{"compound": "Ni3Ge4", "space_group": "C2/m", "method": "DFT (PBEsol)", "remark": "without LO-TO splitting", "highest zone-center phonon [cm⁻¹]": 304}
{"compound": "Ti5Ga2N3", "space_group": "R-3m, No. 166", "method": "HSE06 hybrid DFT", "formation energy [eV per atom]": -1.40}
{"compound": "ScBi2SbTe6", "space_group": "Pm", "system": "sheet, 1 layer", "method": "HSE06+D3", "remark": "doubtful", "electron affinity [eV]": 4.30}
{"compound": "Ni3V2O8", "space_group": "Cmce", "system": "F substituting for O (site 2 of 3), 1 in 16", "method": "TM", "remark": "doubtful: it includes the strain energy of another functional's geometry", "substitution energy [eV]": -0.15}
{"compound": "FrAuI2Cl", "space_group": "I4/mmm", "system": "(100) surface, 4.1 Å film", "method": "HSE06 hybrid DFT", "calculated band gap [eV]": 1.62}
{"compound": "Ti2ZnAl", "space_group": "P4/mmm", "system": "neutral Al vacancy, 32-atom cell, from the pure elements", "method": "OFR2", "remark": "doubtful: it includes the strain energy of another functional's geometry", "formation energy [eV]": 3.03}
{"compound": "GdNi2Pd2In", "space_group": "Imm2, No. 44", "method": "DFT (PBEsol)", "volume [Å³ per atom]": 15.9}
{"compound": "NiPtSi2", "space_group": "Pmn21, No. 31", "method": "optB86b-vdW", "remark": "doubtful: it includes the strain energy of another functional's geometry", "formation energy [eV per atom]": -0.56}
{"compound": "ZrV4Ru5(110)", "space_group": "P4/mmm, No. 123", "system": "t_film = 6.3 Å", "method": "HSE06 hybrid DFT", "work function [eV]": 4.64}
{"compound": "Pd3NiCu2(110)", "space_group": "P4/mmm, No. 123", "system": "t_film = 6.2 Å", "method": "DFT (PBEsol)", "work function [eV]": 5.10}
{"compound": "MgV2O6", "space_group": "C2/m, No. 12", "method": "HSE06 hybrid DFT", "calculated band gap [eV]": 4.13}
{"compound": "In5N2PAs2", "space_group": "Imm2, No. 44", "system": "V_In[0] defect (next to 3 N), 30-atom host supercell, chemical potentials taken from the elemental phases", "method": "vdW-DF2", "remark": "doubtful: it includes the strain energy of another functional's geometry", "formation energy [eV]": 3.09}